Computed values

MACE-MPA-0 (machine-learned potential) run on AuPd3Ti4 (Pm) finished: incompressibility = 136 GPa
PET-OMat-S (machine-learned potential) run on Cu2Nb (Immm) (remark: doubtful: it relaxed to a cell whose proportions differ from the given one's by over 8%) finished: incompressibility = 160 GPa
PET-MAD-S 1.6 (machine-learned potential) run on Nb4Pd3 (P6/mmm) finished: incompressibility = 191 GPa
SevenNet-0 (machine-learned potential) run on LaPtAl2 (Cmcm) finished: incompressibility = 69 GPa
PET-OMat-S (machine-learned potential) run on Al4RhCo2 (R-3m) finished: incompressibility = 143 GPa
MACE-MPA-0 (machine-learned potential) run on Mg2TaN3 (C2/c) finished: incompressibility = 121 GPa
EAM (force field) run on TiCoPtAl (Pmma) finished: incompressibility = 165 GPa
DFT (r2SCAN) run on CuV3N (Pm-3m) finished: incompressibility = 232 GPa
MACE-MPA-0 (machine-learned potential) run on Ga2CuIr2FeTi2 (P-4m2) finished: incompressibility = 203 GPa
DFT (r2SCAN) run on TlKI2 (R-3m) finished: incompressibility = 14 GPa
PET-OMat-S (machine-learned potential) run on InPtMnTi (F-43m) finished: incompressibility = 132 GPa
PET-OMat-S (machine-learned potential) run on PtZr2SiGe (I4/m) finished: incompressibility = 150 GPa